Computed values

When NbO4Ru (#7) is calculated with DFT-r2SCAN, the average volume per atom is 15 Å³/atom. When MnO4W (#216) is calculated with DFT-HSE06, the ΔE_f is -2.1 eV per atom. Measurements on MnO4W (monoclinic, P2/c) find a formation enthalpy of -1305 kJ/mol (298 K). When As3Fe3Ge4 (#229) is calculated with DFT-r2SCAN, the ρ_calc is 7.84 g/cm³, the formation energy ΔE_cp relative to the most competing phases is 164 meV atom⁻¹ and the crystal binding energy relative to isolated atoms is 3.72 eV per atom. We ran DFT-r2SCAN on BaLaMgScTe5 (#36) and found that its ρ_calc is 5.45 g/cm³, its formation energy ΔE_cp relative to the most competing phases is 20 meV atom⁻¹ and its crystal binding energy relative to isolated atoms is 4.18 eV per atom. We ran DFT-PBE on NdRbTe2 (#166) (remark: 4f moments left out) and found that its net spin moment is 0.0 μ_B/atom. When CaIrZn2 (#63) is calculated with DFT-r2SCAN, the ρ_calc is 7.98 g/cm³, the crystal binding energy relative to isolated atoms is 3.43 eV per atom and the DOS(E_F) is 0.45 per eV per atom. When AlCr3Mg2O8 (#166) is calculated with DFT-r2SCAN, the computed energy gap is 2.9 eV. We ran DFT-PBE on Pd2Si2Tb (#139) and found that its ρ_calc is 8.23 g/cm³, its formation energy ΔE_cp relative to the most competing phases is -86 meV atom⁻¹ and its DOS(E_F) is 0.46 per eV per atom. When LaPdSn2 (Cmcm) is calculated with DFT-r2SCAN, the average volume per atom is 25 Å³/atom. We ran r2SCAN+rVV10 on AlC8Cl6Rb3 (#1) and found that its average volume per atom is 22 Å³/atom. When H4K2O12S3 (#43) is calculated with r2SCAN+rVV10, the net spin moment is 0.0 μ_B/atom. When CrFe3O6 (#36) (transition: Curie) is calculated with r2SCAN linear response, the Curie-Weiss temperature from linear response is -1269 K.